crystal & symmetry & case & method & remark & result \\
\hline
SiH3SiH2 adsorbed on Ru/Si-terminated CsCl-type RuSi(110) precovered with 16.5 Ru per nm² & - & cell cross-section 0.97 nm^2 & r2SCAN+rVV10//rev-vdW-DF2 & the same calculation in rev-vdW-DF2 missed its lab check on clean surfaces; may include the slab's own magnetism; the program warned about an electronic state; an adsorbed state may be short-lived; a bond is so stretched that an adsorbate may be little more than its pieces & adsorption energy relative to that on the clean surface (positive = destabilized) -0.12 eV \\
D0₂₃-ZrAl3(110) (Al-terminated) with an adlayer of Br atoms & - & cell cross-section 1.47 nm^2 & optB88-vdW//rev-vdW-DF2 & not checked against measurements & mean reaction energy per adsorbate for forming the adlayer from Br2(g), at 9.5 nm⁻² -1.77 eV; mean reaction energy per adsorbate for forming the adlayer from Br2(g), at 10.2 nm⁻² -1.70 eV \\
α-cristobalite SiO2(101) with 4.9 single silanols per nm² & - & band of the O-H stretch of weakly hydrogen-bonded OH bonded to Ru and Si (one mode per cell) at the reacting site after the step Ru(chd)(CO)3 → Ru(chd)(CO)2* + CO (chd = 1,3-cyclohexadiene), 1.6 nm² cell & r2SCAN+rVV10 & such values missed their lab check in r2SCAN+rVV10; the product may have lower forms; rough for a hydrogen-bonded group & 0→1 transition wavenumber (Morse oscillator estimate) 3477 1/cm \\
anatase titanium(IV) oxide & No. 141 & defect pair of an Al atom occupying a Ti lattice site and an Y atom occupying a Ti lattice site (Al_Ti–Y_Ti), minimum-energy configuration at every charge state & HSE06 & not checked against measurements & relaxation volume ΔV_rel of the 0 charge state 15.3 Å3; slope of the defect formation energy versus biaxial strain in the (001) plane (tensile positive) for charge state 0 -19 meV/%; lowest slope of formation energy vs. tensile strain among defect orientations, uniaxial stress along [100], charge 0 -47 meV/%; highest slope of formation energy vs. tensile strain among defect orientations, uniaxial stress along [100], charge 0 32 meV/% \\
SiH4* dissociation to SiH3* and H* on C54-phase TiSi2(131) with mixed Si/Ti termination (indexed with a < b < c) & - & - & rev-vdW-DF2 & this method missed its lab check & activation barrier relative to the adsorbed reactant 0.07 eV; apparent activation barrier, referenced to the gas-phase reactant -1.04 eV \\
gas-phase dissociation CrCpF⁺ → CrCp + F⁺ & - & - & ωB97M-V//ωB97X-D3(BJ) & not checked against measurements & reaction energy for dissociation at 0 K 16.00 eV \\
cobalt interstitial in amorphous La2O3 & - & EF = Eg/2 above the VBM & PBEsol on r2SCAN geometries & not checked against measurements; a learned potential made the glass; this method may prefer other sites & thermodynamically stable charge state 1 e \\
ferroelectric Pca2_1 Hf0.5Zr0.5O2(001) film sandwiched between Mo-terminated MoN(0001) electrodes under short-circuit conditions & - & 8 cation layers thick, ordered alloy, NiAs-type MoN strained to match the film, abrupt interfaces, single domain, polarization relative to cubic fluorite & PBEsol on r2SCAN+rVV10 geometries & the same calculation in r2SCAN+rVV10 missed its lab check; the electrode is strained by up to 8.1%; includes any change in the interface's bonding & ferroelectric modulation of the electron barrier height (polarisation away from minus towards the electrode) -0.92 eV \\
transition state in the aqueous oxidation of the Si-H bond of Si(GeH3)3-H (a cluster model of SiGe) by peracetic acid with HF & - & 3 further explicit waters, etchant at 1 mol/L, its parts already together, one-step oxidation; at this point: Si-O forms, H-O forms, Si-H breaks, O-O breaks and 4 H transfers & B3LYP-D4/C-PCM & - & Si-H bond distance (bond to the leaving group) 1.555 angstrom; absolute value of the imaginary frequency 585 1/cm; Si-O distance (forming bond) 1.829 angstrom; ∠(forming bond, bond to LG) 62 ° \\
loss of H⁺ from [Cd(C2H4NO2)(H2O)4]⁺ with uptake of H2O, giving neutral [Cd(C2H4NO2)(OH)(H2O)4] in aqueous solution & - & ligand, in any protonation state: glycinate & ωB97M-V/C-PCM//B3LYP-D4 with no outer waters and a literature proton hydration energy & the same calculation in ωB97M-V/SMD missed its lab check & pKa (25 °C) 14.5 \\
Ge(110) with one H on every top Ge atom after H→Br exchange of 2.2 per nm² & - & removal of one surface atom as GeBr(g), 1.36 nm^2 surface supercell & HSE06//r2SCAN+rVV10 & not checked against measurements; an upper bound & removal energy at the easiest site found, with any ligands taken from the surface 4.27 eV \\
hydroxylated monoclinic ZrO2(-111) at a bridging-OH density of 4.5 nm⁻² & - & ordered monolayer of the aminosilane C14H16F17NSi (O-H* + R-SiMe2(NMe2) → O-SiMe2R* + HNMe2, R = 1H,1H,2H,2H-perfluorodecyl), 2.25 molecules/nm², 1 per cell & rev-vdW-DF2 & - & no. of gauche bonds in tails 0 per cell; ⟨N_bonds⟩ (molecule–surface) 1 per molecule; d(Si_mol–O_surf) 1.65 angstrom \\
clean NiAl(110) & - & ordered monolayer of the alkyne C8H6 (R-C≡CH → RCC* + ½ H2, R = phenyl), 4.33 molecules/nm², 2 per cell & optB88-vdW on rev-vdW-DF2 geometries & not checked against measurements; noisy by about 0.05 eV & work function of the unfunctionalized surface 4.88 eV \\
a shorted capacitor of polar (Pca21) Hf0.5Zr0.5O2 (001) between Mo(110) electrodes & - & 8 cation planes thick, ordered alloy, bcc Mo strained to fit the film, abrupt single-domain model, polarization counted from cubic fluorite, polarized from bottom to top, with one added O atom in the bottom electrode, one per 79 Å², neutral cell & PBEsol with a finer k-mesh on r2SCAN+rVV10 geometries & not checked against measurements & E_f of the added O vs. O2 at 0 K (uncorrected) -1.88 eV \\
Hf(NH3)Br* dissociation into HfBr* and NH3* on the Hf/N-terminated HfN(100) surface & - & - & optB88-vdW//rev-vdW-DF2 & the same calculation in rev-vdW-DF2 missed its lab check & activation barrier relative to the adsorbed reactant 0.75 eV \\
wurtzite GaN with Fe on 4.17% of the cation sites & - & stress-free, one quasi-random Ga46Fe2N48 cell, uniform polarization reversal through the layered hexagonal structure & PBEsol & not checked against measurements & polarisation switching barrier 446.5 meV per formula unit; total energy change on polarization reversal with the dopant configuration frozen 0.0 meV per formula unit \\
Re & P63/mmc & Sb on Re's site & r²SCAN & not checked against measurements & E_sol(Sb) vs. bulk Sb 1.44 eV \\
zinc-blende gallium monoarsenide & No. 216 & defect pair of a Ga antisite on the As site and a Se atom occupying an As lattice site (Ga_As–Se_As), charge state -1 & r²SCAN & - & Q_Ga (Bader, single atom at r = 4.3 Å from the defect centre) 0.72 e; average Bader charge of 6 As atoms 5.3 Å from the defect center -0.67 e; average Bader charge of 2 As atoms 6.0 Å from the defect center -0.67 e \\
monoclinic indium gallium zinc oxide & No. 10 & defect pair of a Hf atom occupying an In lattice site and a Ga vacancy defect (Hf_In–Vac_Ga), with an ordered cation distribution, In sublattice site surrounded by 6 O at 2.19 Å on average, net spin moment 2 μB when the charge is 0 and 1 μB when it is -1 & HISS & one charge is never the lowest (negative U); such barriers missed their lab check, and real ones can be far lower & classical thermal barrier for electron capture from the 1D configuration-coordinate model, starting charge state 0 0.17 eV; Marcus barrier for conduction-band electron capture by the 0 charge state 0.22 eV; Marcus-theory energy barrier to hole capture, initial charge -1 0.02 eV \\
nitrogen-vacancy–hydrogen complex near the interface of SiO2-capped GaN(1-100) & - & z = 0.5 Å into GaN, with z = 0 at interface 1 & TASK & one site in one model; shallow levels aren't counted; the passivant doesn't stay bonded at the defect; includes a wider rearrangement of the stack; its depth differs with its charge & lowest-energy charge state with the Fermi level at the GaN valence band edge 4 e; equilibrium charge state with EF at the conduction band edge of GaN -2 e \\
α-Al2O3 & R-3c & Zn on Al's site next to Zn on Al's site, charge 0, spin 1, about Ci symmetry, nucleus: Zn with 6 O at 1.91 to 2.16 Å, part of the defect, 1.98 Å from the atom with the most spin, mean of 2 alike & DD-PBE0 on HSE06 geometries & HSE06, which gave the structure, may spread the hole too far; the isotropic part lacks core polarization & isotropic hyperfine coupling constant of ⁶⁷Zn -26.3 MHz; axial component (A∥ − A_iso)/2 of the ⁶⁷Zn hyperfine tensor 2.03 MHz \\
amorphous In-Zn oxide (In:Zn = 1:5) & - & Zn atom (bonded to 4 O; 2.49 Å from the defect) at interstitial H (charge -1; as a hydroxyl; nearest metals Zn at 2.5 Å, Zn at 2.5 Å, Zn at 2.6 Å, Zn at 2.7 Å and In at 2.9 Å) & r²SCAN & not checked against measurements; a learned potential made the glass; it may ionize in a larger cell; metals trap two of the electrons, and in HSE06 such forms are almost never as stable as charge +1; includes a lasting rearrangement of the glass; without the cell's charged background, about 0.2 eV higher per unit of positive charge; with the core hole its sign may differ & Zn 1s binding energy shift without final-state effects, relative to the Zn average in the defect-free film 0.14 eV; defect-induced initial-state shift in the Zn 1s binding energy of the same atom 0.04 eV \\
NiF2(110) & - & reaction Ni* + 2 F* + 2 NH3(g) → Ni vacancy + NiF2(NH3)2(g) at a top Ni atom (originally bonded to 5 F), 1.20 nm² cell & r2SCAN+rVV10 & not checked against measurements; a structure isn't fully relaxed; another spin state is close in energy & overall ΔE per removed atom 3.14 eV \\
amorphous mixed oxide of indium, gallium and zinc in the atomic proportions 10:1:1 & - & O atom (bonded to 2 In and 1 Ga; 2.79 Å from the defect) at interstitial H (charge -1; as H on metal; nearest metals In at 1.7 Å, In at 2.0 Å, In at 3.1 Å, In at 3.5 Å and Ga at 3.7 Å) & r²SCAN & such values missed their lab check; a learned potential made the glass; usually not the lowest form at this charge & electric quadrupole coupling constant C_Q of the O-17 nucleus 5.28 MHz; electric field gradient asymmetry parameter 0.87 \\